{"compound": "InGaZnO4 (amorphous, quench rate = 270 K/ps)", "system": "In atom (bonded to 5 O; 3.35 Å from the defect) (the higher in shift of 2 such) at an O vacancy with one H 4.6 Å away (charge +1; as H on metal; the missing O was bonded to 1 In and 3 Zn; the metals nearest to the vacant site are Zn at 1.9 Å, Zn at 2.3 Å, In at 2.6 Å, Zn at 2.9 Å and Ga at 3.2 Å)", "method": "DFT (r2SCAN)", "remark": "not checked against measurements; a learned potential made the glass; includes a lasting rearrangement of the glass; without the cell's charged background, about 0.2 eV higher per unit of positive charge; with the core hole its sign may differ", "initial-state contribution to the In 1s binding energy shift from the average over In atoms in the defect-free film [eV]": -0.09, "initial-state ΔBE(In 1s) vs. the same atom without the defect [eV]": -0.36}
{"compound": "amorphous In-Zn oxide (In:Zn = 2:1)", "system": "In atom (bonded to 5 O; 2.74 Å from the defect) at interstitial H (charge -1; as a hydroxyl; nearest metals Zn at 2.3 Å, In at 2.5 Å, In at 2.7 Å, In at 2.8 Å and In at 2.9 Å)", "method": "DFT (r2SCAN)", "remark": "not checked against measurements; a learned potential made the glass; it may ionize in a larger cell; metals trap two of the electrons, and in HSE06 such forms are almost never as stable as charge +1; without the cell's charged background, about 0.2 eV higher per unit of positive charge; with the core hole its sign may differ", "initial-state contribution to the In 1s binding energy shift from the average over In atoms in the defect-free film [eV]": 0.05, "initial-state ΔBE(In 1s) vs. the same atom without the defect [eV]": -0.05}
{"compound": "amorphous In-Zn oxide (In:Zn = 1:1)", "system": "In atom (bonded to 4 O; 3.84 Å from the defect) at an O vacancy with one H 2.0 Å away (charge -1; as H on metal; the missing O was bonded to 3 In and 1 Zn; the metals nearest to the vacant site are Zn at 1.5 Å, In at 2.0 Å, In at 2.3 Å, In at 2.8 Å and In at 3.0 Å)", "method": "DFT (r2SCAN)", "remark": "not checked against measurements; a learned potential made the glass; it may ionize in a larger cell; metals trap two of the electrons, and in HSE06 such forms are almost never as stable as charge +1; without the cell's charged background, about 0.2 eV higher per unit of positive charge; with the core hole its sign may differ", "initial-state contribution to the In 1s binding energy shift from the average over In atoms in the defect-free film [eV]": -0.18, "initial-state ΔBE(In 1s) vs. the same atom without the defect [eV]": -0.18}
{"compound": "amorphous In2O3", "system": "In atom (bonded to 6 O; 2.94 Å from the defect) at interstitial H (charge -1; as H on metal; nearest metals In at 1.7 Å, In at 2.2 Å, In at 2.6 Å, In at 2.8 Å and In at 2.9 Å)", "method": "DFT (r2SCAN)", "remark": "not checked against measurements; a learned potential made the glass; usually not the lowest form at this charge; without the cell's charged background, about 0.2 eV higher per unit of positive charge; with the core hole its sign may differ", "initial-state contribution to the In 1s binding energy shift from the average over In atoms in the defect-free film [eV]": -0.12, "initial-state ΔBE(In 1s) vs. the same atom without the defect [eV]": 0.09}
{"compound": "amorphous In-Ga-Zn-O (In:Ga:Zn = 10:1:1)", "system": "In atom (bonded to 5 O; 3.17 Å from the defect) at interstitial H (charge -1; as H on metal; nearest metals In at 1.8 Å, Zn at 2.2 Å, In at 2.8 Å, In at 3.2 Å and In at 3.2 Å)", "method": "DFT (r2SCAN)", "remark": "not checked against measurements; a learned potential made the glass; usually not the lowest form at this charge; includes a lasting rearrangement of the glass; without the cell's charged background, about 0.2 eV higher per unit of positive charge; with the core hole its sign may differ", "initial-state contribution to the In 1s binding energy shift from the average over In atoms in the defect-free film [eV]": -0.58, "initial-state ΔBE(In 1s) vs. the same atom without the defect [eV]": -0.04}
{"compound": "amorphous InGaO_x (In/Ga = 2/1)", "system": "In atom (bonded to 5 O; 2.98 Å from the defect) at interstitial H (charge -1; as H on metal; nearest metals In at 1.8 Å, In at 2.0 Å, In at 3.0 Å, In at 3.4 Å and Ga at 3.5 Å)", "method": "DFT (r2SCAN)", "remark": "not checked against measurements; a learned potential made the glass; usually not the lowest form at this charge; includes a lasting rearrangement of the glass; without the cell's charged background, about 0.2 eV higher per unit of positive charge; with the core hole its sign may differ", "initial-state contribution to the In 1s binding energy shift from the average over In atoms in the defect-free film [eV]": -0.20, "initial-state ΔBE(In 1s) vs. the same atom without the defect [eV]": -0.10}